DFT results

Crystal  Symmetry  Method  Remark  Result
Al₂BaO₆Ti  P4/mmm, no. 123  LAK  -  theoretical band gap 0.65 eV
Br₂CrF  Immm, no. 71  hybrid DFT (HSE06)  -  theoretical band gap 2.42 eV
AlCuPtTi  F4̄3m, no. 216  DFT (LDA)  -  theoretical band gap 0.00 eV
BrCsI₂Pb  Pmmm, no. 47  HSE06@PBE  -  theoretical smallest direct gap 2.920 eV
Hg₂NaSb₂Tl  P3̄m1, no. 164  MACE-MPA-0+D3(BJ) (machine-learned potential)  -  lowest optical phonon at the zone centre (negative if imaginary) 39.39 cm⁻¹
Cr₃Sn  Pm3̄n, no. 223  r²SCAN-L  -  density of states within about 0.2 eV of the Fermi level 0.972 states/eV per atom
Br₆PdS₂  P1̄, no. 2  GLLB-SC  doubtful  electron effective mass 0.81 electron masses
LaSiNbO6  P-31c  MS2  doubtful: it includes the strain energy of another functional's geometry  formation energy -2.96 eV per atom
PdS₂SeSi  C2/m, no. 12  r²SCAN+rVV10  -  volume 21.7 Å³ per atom
Au₄Bi₂Ca  R3̄m, no. 166  SOGGA  -  density of states within about 0.2 eV of the Fermi level 0.360 states/eV per atom
La₃Mg₂Sn  Cmmm, no. 65  BEEF-vdW  -  density of states within about 0.2 eV of the Fermi level 1.035 states/eV per atom
C₄H₈N₁₂Se₆  P2₁/c, no. 14  rVV10  -  formation energy 0.26 eV per atom